[r2SCAN+U] Sr3YbNiO6 [C2/c]: calculated energy gap = 0.71 eV
[hybrid DFT (HSE06)] triclinic TiRa4Si3O12 [P1]: calculated energy gap = 5.47 eV
[DFT (r2SCAN)] orthorhombic RuSnSe [Pmn21]: calculated energy gap = 0.12 eV
[DFT (PBE)] trigonal BiTlF4 [P3121]: calculated energy gap = 4.04 eV
[hybrid DFT (HSE06)] rhombohedral ScNdRb2Se4 [R3m] (remark: 4f levels left out): calculated energy gap = 2.34 eV
[DFT (PBEsol)] monoclinic Li5CSe2 [C2/m]: calculated energy gap = 2.46 eV
[hybrid DFT (HSE06)] orthorhombic InZnON [Pmn21]: calculated energy gap = 0.99 eV
[DFT (r2SCAN)] monoclinic SiBN2 [P21/c]: calculated energy gap = 3.30 eV
[DFT (r2SCAN)] rhombohedral ThLiON [R-3m]: calculated energy gap = 3.57 eV
[DFT (r2SCAN)] tetragonal CoLa2O2S2 [P42/nmc]: calculated energy gap = 1.13 eV
[hybrid DFT (HSE06)] orthorhombic GeH3I [Cmc21]: calculated energy gap = 4.46 eV
[DFT (PBE)] tetragonal Co3Zr [P-4m2]: calculated energy gap = 0.00 eV
[r2SCAN+U] monoclinic MnBe2O3 [Cc]: calculated energy gap = 3.64 eV
[HSEsol] hexagonal BeNaP [P63/mmc]: calculated energy gap = 2.11 eV
[DFT (r2SCAN)] trigonal V2GdK2RbO8 [P-3m1]: calculated energy gap = 3.77 eV
[hybrid DFT (HSE06)] defect chalcopyrite In2CdTe4: calculated energy gap = 1.69 eV [experiment: band gap = 1.15 eV (293 K, indirect, unpolarized, optical absorption)]